Tricarbonyl(trimethylenemethane)ruthenium adsorbed on a full inhibitor layer of pyridine (bound by pyridine → pyridine*; 2.5 per nm²), less one molecule per cell, on bare Ru(0001) (1.57 nm² cell, gas at 10 Pa) was studied in transition-state theory on optB88-vdW//r2SCAN+rVV10 (remark: not checked against measurements; with estimated vibrations), where its log10(equilibrium coverage) of the molecularly adsorbed species at 250 °C, as a fraction of sites and with reactions neglected equals 0.0.
Within transition-state theory on ωB97M-V//r2SCAN+rVV10, H2 adsorbed on (0001)-oriented AlN (uppermost Al sites ¾ NH2, ¼ NH3) with N-bound MoO2Cl left by HCl elimination between MoO2Cl2 and a surface N-H group (1.00 nm² surface unit cell, gas-phase pressure of 10 Pa) (remark: not checked against measurements; the polar slab has an unscreened field; the precursor's own reaction is doubtful; the reference surface relaxed to a lower form) is found to have a log10(equilibrium coverage) of the molecularly adsorbed species at 250 °C, as a fraction of sites and with reactions neglected of -7.2.
Within transition-state theory on r2SCAN+rVV10, tricarbonyl(2,3-dimethylbutadiene)ruthenium adsorbed on a full inhibitor layer of acetylacetone (enol) (bound by Hacac → C5H7O2* + ½ H2; 2.7 per nm²) on bare Cu(111) slab (1.48 nm² surface unit cell, gas-phase pressure of 10 Pa) (remark: not checked against measurements; the inhibitors move aside, over an unknown barrier; with estimated vibrations) is found to have a log10(equilibrium coverage) of the molecularly adsorbed species at 250 °C, as a fraction of sites and with reactions neglected of -9.5.
Within transition-state theory on r2SCAN+rVV10, Mo(CO)6 adsorbed on a full inhibitor layer of butyl(dimethylamino)dimethylsilane (bound by SiMe2(nBu)(NMe2) → SiC8H20N* + ½ H2; 2.0 per nm²) on bare W(110) slab (1.48 nm² surface unit cell, gas-phase pressure of 10 Pa) (remark: not checked against measurements; it binds more strongly between the inhibitors; with estimated vibrations) is found to have a log10(equilibrium coverage) of the molecularly adsorbed species at 250 °C, as a fraction of sites and with reactions neglected of -7.9.
(cyclopentadienyl)tris(dimethylamido)hafnium adsorbed on a full inhibitor layer of 3-hexyne (bound by hexyne + H* → C6H11*; 2.5 per nm²) on amorphous HfO2 with 6.7 OH/nm² (1.19 nm² surface unit cell, gas-phase pressure of 10 Pa) was studied in transition-state theory on HSE06-D3(BJ)//r2SCAN+rVV10 (remark: not checked against measurements; one patch of a glass that a learned potential made; with estimated vibrations), where its log10(equilibrium coverage) of the molecularly adsorbed species at 250 °C, as a fraction of sites and with reactions neglected equals -8.4.
Within transition-state theory on r2SCAN+rVV10, MoOCl4 adsorbed on Cu2O(100) with 5.6 bridging OH per nm² (a model of copper's native oxide) (1.43 nm² cell, gas at 10 Pa) (remark: not checked against measurements; an electron probably moves on adsorption) is found to have a log10(equilibrium coverage) of the molecularly adsorbed species at 250 °C, as a fraction of sites and with reactions neglected of 0.0.
MoCl5 adsorbed on a full inhibitor layer of butylsilane (bound by SiH3(nBu) + H* → SiC4H11* + H2; 2.7 per nm²) on amorphous Al2O3 with 7.2 OH/nm² (1.11 nm² surface unit cell, gas-phase pressure of 10 Pa) was studied in transition-state theory on rev-vdW-DF2//r2SCAN+rVV10 (remark: not checked against measurements; one patch of a glass that a learned potential made; the slab has a lower form; with estimated vibrations), where its log10(equilibrium coverage) of the molecularly adsorbed species at 400 °C, as a fraction of sites and with reactions neglected equals -8.7.
Within transition-state theory on ωB97M-V//r2SCAN+rVV10, (diisopropylamino)silane adsorbed on amorphous SiO2 with 4.1 OH/nm² (1.45 nm² surface unit cell, gas-phase pressure of 10 Pa) (remark: not checked against measurements; one patch of a glass that a learned potential made; the reference surface relaxed to a lower form; the slab has a lower form) is found to have a log10(equilibrium coverage) of the molecularly adsorbed species at 250 °C, as a fraction of sites and with reactions neglected of -5.4.
Tetrakis(dimethylamido)hafnium adsorbed on a full inhibitor layer of (dimethylamino)trimethylsilane (bound by SiMe3(NMe2) → SiC5H14N* + ½ H2; 2.0 per nm²) on bare Mo(110) slab (1.54 nm² surface unit cell, gas-phase pressure of 10 Pa) was studied in transition-state theory on r2SCAN+rVV10 (remark: not checked against measurements; with estimated vibrations), where its log10(equilibrium coverage) of the molecularly adsorbed species at 250 °C, as a fraction of sites and with reactions neglected equals -10.0.
Within transition-state theory on HSE06-D3(BJ)//r2SCAN+rVV10, (dimethylamino)trimethylsilane adsorbed on β-Si3N4(0001) with 6.0 Cl and 6.0 NH per nm² (1.50 nm² cell, gas at 10 Pa) (remark: not checked against measurements) is found to have a log10(equilibrium coverage) of the molecularly adsorbed species at 250 °C, as a fraction of sites and with reactions neglected of -8.4.
Bis(acetylacetonato)dioxomolybdenum adsorbed on amorphous MoO3 with 4.1 OH per nm² (a model of molybdenum's native oxide) (1.46 nm² cell, gas at 10 Pa) was studied in transition-state theory on ωB97M-V//r2SCAN+rVV10 (remark: not checked against measurements; one patch of a glass that a learned potential made), where its log10(equilibrium coverage) of the molecularly adsorbed species at 250 °C, as a fraction of sites and with reactions neglected equals -0.6.
Within transition-state theory on optB88-vdW//r2SCAN+rVV10, tetrakis(dimethylamido)hafnium adsorbed on a full inhibitor layer of (dimethylamino)trimethylsilane (bound by SiMe3(NMe2) + H* → SiC3H9* + C2H7N; 3.0 per nm²) on hydroxylated m-ZrO2(-111) with 4.5 × 10¹⁴ bridging OH/cm² (1.33 nm² surface unit cell, gas-phase pressure of 10 Pa) (remark: not checked against measurements; with estimated vibrations) is found to have a log10(equilibrium coverage) of the molecularly adsorbed species at 250 °C, as a fraction of sites and with reactions neglected of -7.3.
Within transition-state theory on rev-vdW-DF2//r2SCAN+rVV10, tricarbonyl(trimethylenemethane)ruthenium adsorbed on a full inhibitor layer of trimethoxy(propyl)silane (bound by Si(nPr)(OMe)3 → SiC5H13O2* + CH3O*; 1.7 per nm²), less one molecule per cell, on TiN (100), bare (1.78 nm² surface unit cell, gas-phase pressure of 10 Pa) (remark: not checked against measurements; with estimated vibrations) is found to have a log10(equilibrium coverage) of the molecularly adsorbed species at 250 °C, as a fraction of sites and with reactions neglected of -3.8.
Within transition-state theory on r2SCAN+rVV10, tricarbonyl(trimethylenemethane)ruthenium adsorbed on a full inhibitor layer of trimethoxy(propyl)silane (bound by Si(nPr)(OMe)3 + H* → SiC5H13O2* + CH4O; 1.6 per nm²) on amorphous Ta2O5 with 4.7 OH/nm² (1.27 nm² surface unit cell, gas-phase pressure of 10 Pa) (remark: not checked against measurements; one patch of a glass that a learned potential made; the slab has a lower form; with estimated vibrations) is found to have a log10(equilibrium coverage) of the molecularly adsorbed species at 250 °C, as a fraction of sites and with reactions neglected of -7.7.
HfCl4 adsorbed on Co(0001), with a full layer of H in fcc hollows (0.84 nm² cell, gas at 10 Pa) was studied in transition-state theory on optB88-vdW//r2SCAN+rVV10 (remark: not checked against measurements; another reaction may be faster), where its log10(equilibrium coverage) of the molecularly adsorbed species at 250 °C, as a fraction of sites and with reactions neglected equals -7.7.
Within transition-state theory on r2SCAN+rVV10, MoO2Cl2 adsorbed on a full inhibitor layer of trimethoxy(propyl)silane (bound by Si(nPr)(OMe)3 → SiC6H15O3* + ½ H2; 1.8 per nm²), less one molecule per cell, on bare Pt(111) slab (1.67 nm² surface unit cell, gas-phase pressure of 10 Pa) (remark: not checked against measurements; with estimated vibrations) is found to have a log10(equilibrium coverage) of the molecularly adsorbed species at 400 °C, as a fraction of sites and with reactions neglected of 0.0.
Within transition-state theory on rev-vdW-DF2//r2SCAN+rVV10, MoO2Cl2 adsorbed on clean CoSi2(111) surface with Si-Co-Si trilayer termination (1.10 nm² surface unit cell, gas-phase pressure of 10 Pa) (remark: not checked against measurements; the adsorbed molecule has a nearly broken bond) is found to have a log10(equilibrium coverage) of the molecularly adsorbed species at 250 °C, as a fraction of sites and with reactions neglected of 0.0.
Within transition-state theory on HSE06-D3(BJ)//r2SCAN+rVV10, tetrakis(dimethylamido)hafnium adsorbed on a full inhibitor layer of aniline (bound by aniline + OH* → C6H6N* + H2O; 2.7 per nm²), less one molecule per cell, on amorphous TiO2 with 4.1 OH/nm² (1.46 nm² surface unit cell, gas-phase pressure of 10 Pa) (remark: not checked against measurements; one patch of a glass that a learned potential made; with estimated vibrations) is found to have a log10(equilibrium coverage) of the molecularly adsorbed species at 250 °C, as a fraction of sites and with reactions neglected of 0.0.